DFT results

Q: What does optB88-vdW//rev-vdW-DF2 give for Cu(dmap)2* → Cu(CH3N(CH3)CH2C(CH3)O)(dmap)* + H* on the Al-terminated θ-CuAl2(001) slab precovered with 5.5 adsorbed C2H5 per nm² (1.83 nm² cell, dmap: 1-dimethylamino-2-propoxide) (remark: the same calculation in rev-vdW-DF2 missed its lab check on clean surfaces' barriers; the surface itself rearranges; the layer rearranges into a higher form than its reference, and a lower one may exist)?
A: The transition-state energy referenced to the vapour-phase reactant is 0.93 eV.

Task: estimate the optB88-vdW//rev-vdW-DF2 result for the reaction Ru(C6H6)(chd)* → Ru(cyclo[CH2CHCHCHCHCH])(C6H6)* + H* on Ru(10-15) precovered with 5.9 NH per nm² (1.69 nm² cell, chd: 1,3-cyclohexadiene) (remark: the same calculation in rev-vdW-DF2 missed its lab check on clean surfaces' barriers; the barrier may be far too high, as the path may not begin at the reactant's lowest pose; the layer rearranges into a higher form than its reference, and a lower one may exist; the search may have missed a lower arrangement of the layer; DFT didn't follow the whole path).
Answer: transition-state energy referenced to the vapour-phase reactant -1.04 eV

Task: estimate the rev-vdW-DF2 result for the reaction HCHO* → HCO* + H* on Rh(111) precovered with 1.9 acac per nm² (1.57 nm² cell, acac: acetylacetonate) (remark: this method missed its lab check on clean surfaces' barriers; any barrier to entering the layer is left out).
Answer: transition-state energy referenced to the vapour-phase reactant -0.99 eV

Q: What does rev-vdW-DF2 give for the reaction Al(CH3)3* → Al(CH3)2* + CH3* on Mo(321) precovered with 7.2 CH3 per nm² (1.11 nm² cell) (remark: this method missed its lab check on clean surfaces' barriers; the saddle has no imaginary mode on a rigid slab; the layer rearranges into a higher form than its reference, and a lower one may exist; the search may have missed a lower arrangement of the layer)?
A: The transition-state energy referenced to the vapour-phase reactant is 0.17 eV.

Task: estimate the r²SCAN+rVV10//rev-vdW-DF2 result for the reaction N2H4* → 2 NH2* on Ir(211) precovered with 1.6 (MeCp) per nm² (1.82 nm² cell) (remark: the same calculation in rev-vdW-DF2 missed its lab check on clean surfaces' barriers; any barrier to entering the layer is left out).
Answer: transition-state energy referenced to the vapour-phase reactant -1.63 eV

Task: estimate the RPBE//rev-vdW-DF2 result for SiCl2I2* dissociation to SiClI2* and Cl* on NiSi(010) with mixed Ni/Si termination (indexed with b < a < c) (remark: the path may rise further; only an estimate, as no saddle converged).
Answer: transition-state energy referenced to the vapour-phase reactant 0.56 eV

Q: What does optB88-vdW//rev-vdW-DF2 give for the reaction RhCl(CO)2* → RhCl(CO)* + CO* on Si-terminated MnP-type RhSi(011) (axes b < a < c) precovered with 7.6 Cl per nm² (1.58 nm² cell) (remark: the same calculation in rev-vdW-DF2 missed its lab check on clean surfaces' barriers; the layer rearranges into a higher form than its reference, and a lower one may exist; any barrier to entering the layer is left out)?
A: The transition-state energy referenced to the vapour-phase reactant is -1.38 eV.

Task: estimate the optB88-vdW//rev-vdW-DF2 result for the reaction Si2Cl6* → SiCl2SiCl3* + Cl* on Si-terminated tetragonal MoSi2(112) precovered with 6.5 Cl per nm² (1.24 nm² cell) (remark: the same calculation in rev-vdW-DF2 missed its lab check on clean surfaces' barriers; the saddle has no imaginary mode on a rigid slab; the surface itself rearranges; the layer rearranges into a higher form than its reference, and a lower one may exist; may include a further rebuilding of the surface; the barrier may be too low, as DFT didn't follow the whole path).
Answer: transition-state energy referenced to the vapour-phase reactant 1.12 eV

Q: What does RPBE//rev-vdW-DF2 give for the reaction SiH3N(CH3)2* → N(CH3)2* + SiH3* on Si-terminated PtSi(011) (axes b < a < c) precovered with 6.3 Cl per nm² (1.58 nm² cell) (remark: the surface itself rearranges)?
A: The transition-state energy referenced to the vapour-phase reactant is 2.63 eV.

Q: What does RPBE//rev-vdW-DF2 give for the reaction TaCl5* → TaCl4* + Cl* on Al-terminated Al3Ta(110) precovered with 4.3 I per nm² (1.4 nm² cell) (remark: any barrier to entering the layer is left out; the top lies below the separated reactants or products)?
A: The transition-state energy referenced to the vapour-phase reactant is 1.08 eV.

Q: What does RPBE//rev-vdW-DF2 give for the reaction Al(EtCp)(CH3)2* → Al(EtCp)(CH3)* + CH3* on Al-terminated NiAl(100)?
A: The transition-state energy referenced to the vapour-phase reactant is -0.51 eV.